## a-Si3N4 with 4.3 NH2/nm² and 4.3 NH/nm², etch step (*N)3SiF + HF(g) → (*N)2SiF2 + *NH (HF breaking the Si-N back bond, with a neighbouring group of the surface as the proton's relay), central Si with r(Si–F) = 1.61 Å and r(Si–N) = 1.74, 1.74, 1.75 Å before reaction, scissile bond 1.74 Å, A_cell = 1.16 nm²
RPBE//r2SCAN+rVV10 results
remark: r2SCAN+rVV10 missed its lab check on barriers; a higher saddle may lie on the way; its edge-sharing tetrahedra may be unusually reactive; one patch of a glass that a learned potential made; one site of one small amorphous model; the saddle covers only a later part of the step; the surface is metastable, as it has a lower form
E(TS) − E(separated reactants): 1.58 eV

## amorphous SiOCN network in which 11% of the atoms are hydrogen (simulation cell Si40O40N18C10H14), reaction Si-O + HCl → Si-Cl + H-O of one molecule with one Si-O bond, at one Si–O–Si linkage of 111°, 1.62 Å breaking bond selected for a low-energy saddle point, target Si bonded to 3 O and 1 N, leaving O to 2 Si
r2SCAN+rVV10 results
remark: barely checked against measurements; the glass is a bond-switching model; probably about 0.2 eV too low, to judge by coupled cluster on molecules; the attacked bond doesn't fully break
E(TS) − E(free molecule) − E(empty glass): 0.51 eV
activation energy relative to the molecule's lowest-energy state next to the bond: 0.94 eV

## vitreous TeO2, reaction Te-O + NH3 → Te-NH2 + H-O of one molecule with one Te-O bond, single typical site: bond length 1.99 Å, Te under attack with 4 O neighbors, departing O with 2 Te neighbors and a bond angle of 123°
r2SCAN on r2SCAN+rVV10 geometries results
remark: barely checked against measurements; a learned potential made the glass; probably about 0.2 eV too low, to judge by coupled cluster on molecules; the attacked bond doesn't fully break
E(TS) − E(free molecule) − E(empty glass): 1.94 eV

## a-SiC:H with 42 at.% H (modeled as Si40C44H60), reaction Si-CH3 + CH3OH → Si-OCH3 + CH4 of one molecule with one Si-CH3 bond, mean value for 3 representative bonds
PBE0-D3(BJ) on r2SCAN+rVV10 geometries results
remark: barely checked against measurements; the glass is a bond-switching model; probably about 0.2 eV too low, to judge by coupled cluster on molecules
E(TS) − E(free molecule) − E(empty glass): 2.64 eV
activation energy relative to the molecule's lowest-energy state next to the bond: 2.32 eV

## amorphous Si28B6P4O75 (BPSG, 3 B : 2 P : 14 Si), reaction Si-O + HCl → Si-Cl + H-O of one molecule with one Si-O bond, one bond selected for low ETS, r = 1.62 Å, CN(attacked Si) = 4 O, CN(leaving O) = 2 Si, θ(Si–O–Si) = 137°
rev-vdW-DF2 on r2SCAN+rVV10 geometries results
remark: barely checked against measurements; the glass is a bond-switching model; probably about 0.2 eV too low, to judge by coupled cluster on molecules; a higher saddle may lie on the way
E(TS) − E(free molecule) − E(empty glass): 0.71 eV
activation energy relative to the molecule's lowest-energy state next to the bond: 1.21 eV

## porous organosilicate glass (SiCOH) with two methyl groups to three Si (modelled as Si27C18O45H54), reaction Si-CH3 + H2S → Si-SH + CH4 of one molecule with one Si-CH3 bond, mean over 3 typical bonds
r2SCAN on r2SCAN+rVV10 geometries results
remark: barely checked against measurements; the glass is a bond-switching model; probably about 0.2 eV too low, to judge by coupled cluster on molecules
E(TS) − E(free molecule) − E(empty glass): 2.43 eV
activation energy relative to the molecule's lowest-energy state next to the bond: 2.59 eV

## hydroxylated monoclinic ZrO2 (-111) with terminal OH, bridging OH and H2O densities of 2.3, 2.3 and 2.3 nm⁻² respectively, reaction O-H* + InMe3 → O-InMe2* + CH4 (first ligand exchange), surface cell area 1.33 nm²
r2SCAN+rVV10 results
remark: this method missed its lab check on barriers
apparent activation energy (TS relative to the separated reactants): -0.54 eV
reverse reaction barrier relative to the adsorbed product state: 1.92 eV

## organosilicate glass (SiCOH) with CH2 as a quarter of its bridges (modelled as Si32C16O48H32), reaction Si-C + HBr → Si-Br + H-C of one molecule with one Si-C bond, at one 1.84 Å bond picked as typical, with the attacked Si bonded to 3 O and 1 C, and the leaving C to 2 H and 2 Si at angles of 110°, 110° and 110° to the bond
r2SCAN on r2SCAN+rVV10 geometries results
remark: barely checked against measurements; the glass is a bond-switching model; probably about 0.2 eV too low, to judge by coupled cluster on molecules
E(TS) − E(free molecule) − E(empty glass): 1.99 eV
activation energy relative to the molecule's lowest-energy state next to the bond: 2.26 eV

## vitreous La2Hf2O7, reaction La-O + NH3 → La-NH2 + H-O of one molecule with one La-O bond, single 2.41 Å La–O bond, a low-TS, low-product choice, attacked La linked to 6 O, leaving O linked to 1 Hf and 2 La at angles of 86° and 117° to the bond
PBE0-D3(BJ) on r2SCAN+rVV10 geometries results
remark: barely checked against measurements; a learned potential made the glass; other bonds change too; probably about 0.2 eV too low, to judge by coupled cluster on molecules; the search is unsure in glasses with a metal; the energy may include a settling of the glass
E(TS) − E(free molecule) − E(empty glass): 0.00 eV

## amorphous Hf2Si2O5N2, reaction Si-O + HCl → Si-Cl + H-O of one molecule with one Si-O bond, lowest found in a search over such bonds
PBE0-D3(BJ) on r2SCAN+rVV10 geometries results
remark: barely checked against measurements; a learned potential made the glass; probably about 0.2 eV too low, to judge by coupled cluster on molecules; the search is unsure in glasses with a metal; the molecule may have easier ways to react; the attacked bond doesn't fully break; a higher saddle may lie on the way
E(TS) − E(free molecule) − E(empty glass): 0.52 eV

## vitreous SrTiO3, reaction Ti-O + NH3 → Ti-NH2 + H-O of one molecule with one Ti-O bond, at one 1.77 Å bond chosen for a low-energy saddle point, where the Ti under attack has 5 O neighbours and the leaving O has 1 Ti and 3 Sr, its other bonds lying at 91°, 100° and 147° to this one
r2SCAN on r2SCAN+rVV10 geometries results
remark: barely checked against measurements; a learned potential made the glass; other bonds change too; probably about 0.2 eV too low, to judge by coupled cluster on molecules; the search is unsure in glasses with a metal; the attacked bond doesn't fully break
E(TS) − E(free molecule) − E(empty glass): 0.79 eV

## α-cristobalite SiO2 cut along the (101) plane and hydroxylated to 4.9 Q³ Si–OH groups per nm², etch step (*O)SiF2(CH3) + HF(g) + NH3(g) → *OH + NH3(g) + SiF3(CH3)(g) (HF breaking the last Si-O back bond, with NH3 as the proton's relay), 1.63 nm² supercell
r2SCAN+rVV10 results
remark: this method missed its lab check on barriers; a barrierless path may exist; a higher saddle may lie on the way; the saddle covers only a later part of the step
E(TS) − E(separated reactants): -1.10 eV